At the r²SCAN+rVV10 level, bilayer Pt$_{2}$SbTe$_{2}$ shows a perpendicular interlayer spring constant per unit area (k$_{⊥}$) of 86.4 GPa/nm, a shear stiffness of 49.3 GPa/nm and a van der Waals gap (nucleus to nucleus) of 2.608 angstrom.
According to r2SCAN meta-GGA, a film of HfSn on 6H-SiC (000$\bar{1}$) has an interface energy E$_{int}$ of 1.37 J/m2.
According to r²SCAN with HSE06 band edges, Sc3RuC4 on GaN(000-1) (remark: this method failed its lab check) has an electron barrier height of 0.26 eV and a hole barrier height of 2.89 eV.
At the r²SCAN+rVV10 level, the PtTe$_{2}$/HfSSe vdW heterojunction (remark: unreliable, as it has next to no gap) shows an areal binding energy of 14.45 meV/Å², an interfacial distance of 3.584 angstrom and a dipole-induced potential step at the interface of -0.263 eV.